Calculated properties

BSb, freestanding sheet / HSE06@PBE / E_vac − E_CBM 4.1 eV
Ga6Te3Se2S, freestanding sheet / GGA-PBE (remark: doubtful) / E_vac − E_CBM 4.4 eV
CdI2, sheet, -0.8% biaxial strain in its plane / GGA-PBEsol / E_vac − E_CBM 3.8 eV
WRe2S6, freestanding sheet / LDA / E_vac − E_CBM 4.6 eV
GeSb2Se2Te2, freestanding sheet, -1.5% uniaxial strain along a shortest lattice vector / HSE06@PBE (remark: doubtful) / E_vac − E_CBM 5.2 eV
HfSe2, freestanding sheet, -0.5% biaxial strain in its plane / r2SCAN+SOC / E_vac − E_CBM 5.5 eV
WS2, freestanding sheet / r2SCAN+rVV10 / E_vac − E_CBM 4.0 eV
CrOBr, sheet, +3% biaxial strain in its plane / HSEsol (remark: doubtful: the step to a band edge, which was taken from another method's bands, may not hold here) / E_vac − E_CBM 4.4 eV
BiInSb2Te6, freestanding sheet / LDA (remark: doubtful) / E_vac − E_CBM 4.9 eV
SnGeS2Se2, freestanding sheet / LDA (remark: doubtful) / E_vac − E_CBM 6.0 eV
PtSe2, sheet, -1.5% biaxial strain in its plane / PBE+SOC / E_vac − E_CBM 4.3 eV
Bi3SbS6, freestanding sheet / GGA-PBE (remark: doubtful) / E_vac − E_CBM 5.3 eV
In3Se2S, freestanding sheet / r²SCAN / E_vac − E_CBM 4.5 eV
Ge2S3Se, freestanding sheet / LDA (remark: doubtful) / E_vac − E_CBM 6.0 eV
AsSbSeTe2, sheet / HSE06 / E_vac − E_CBM 4.2 eV
Ge5SiP6, freestanding sheet, +4.8% biaxial strain in its plane / HSE06+D3(BJ) / E_vac − E_CBM 4.1 eV
MnBiSbTe4, freestanding sheet / rSCAN / E_vac − E_CBM 4.1 eV
TlI, freestanding sheet / LAK / E_vac − E_CBM 2.2 eV
In3GaS4, freestanding sheet / HSE03 (remark: doubtful) / E_vac − E_CBM 4.2 eV
Bi2InSbTe6, freestanding sheet, +2% biaxial strain in its plane / GGA-PBE (remark: doubtful) / E_vac − E_CBM 4.6 eV
Sn3S4Se2, freestanding sheet / GGA-PBEsol / E_vac − E_CBM 5.2 eV
ZrSnSe4, sheet, +1.2% biaxial strain in its plane / r²SCAN / E_vac − E_CBM 6.2 eV
CrPSe4, freestanding sheet, +1.5% biaxial strain in its plane / GGA-PBEsol / E_vac − E_CBM 5.2 eV
ZrS2, freestanding sheet / HSE06 / E_vac − E_CBM 5.1 eV